{"compound": "orthorhombic ScPd3Sn2", "space_group": "Cmmm", "method": "r2SCAN", "average Bader volume of Sc [Å^3]": 10.3, "average Bader volume of Pd [Å^3]": 19.7, "average Bader volume of Sn [Å^3]": 19.5}
{"compound": "rock salt YbSe", "space_group": "Fm-3m", "method": "r²SCAN+rVV10", "average Bader volume of Yb [Å^3]": 16.2, "average Bader volume of Se [Å^3]": 32.1}